Simulation summary

[ωB97M-V//r²SCAN+rVV10] Si(111), with one H on each top Si atom, etch step (*Si)SiF3 + H2O(g) → *SiH + SiF3(OH)(g) (H2O breaking the last Si-Si back bond), 1.15 nm² cell (remark: r2SCAN+rVV10 missed its lab check on barriers): intrinsic barrier from the adsorbed state = 1.66 eV, transition-state energy vs. reactants at infinite separation = 1.46 eV, E_a,rev (from the adsorbed products) = 2.57 eV, largest cumulative energy rise from any state to a later one on the reaction and desorption pathway = 1.66 eV
[rev-vdW-DF2//r²SCAN+rVV10] α-cristobalite SiO2(101) surface with 4.9 single silanols/nm², etch step (*O)2SiF2 + PF3(g) → (*O)SiF3 + *OPF2 (PF3 breaking the Si-O back bond; once the site has reacted with 1 HF), 1.63 nm² supercell (remark: r2SCAN+rVV10 missed its lab check on barriers): ΔE‡ relative to the adsorbed reactants = 1.81 eV, relative TS energy (separated reactants = 0) = 1.57 eV, reverse activation energy = 1.08 eV, E_a,overall (largest value of later-state energy minus earlier-state energy) = 1.81 eV